Calculations on the Cs2Al2O9P2(1-10) surface (#2) (O-terminated, with Cs and P beneath, from the bulk band edges) with HSE yield an ionization potential (IP) of 8.00 eV.